Computed values

At the AM05 level, Ni4CdSc in #216 (at the lattice parameters of ScMnNi4) shows a calculated VBM–CBM gap of 0.0 eV.
At the GW (G₀W₀@r2SCAN) level, Sc2InAlN4 in P4mm shows a calculated VBM–CBM gap of 1.5 eV.
At the rMS-RPBEl level, Zn3Hg2S4Se in #44 shows a hole effective mass (harmonic mean over directions) of 0.265 mₑ.
At the PET-OMAD-S (machine-learned potential) level, TiHf2C3 in #139 shows an enthalpy of formation of -0.9 eV atom⁻¹.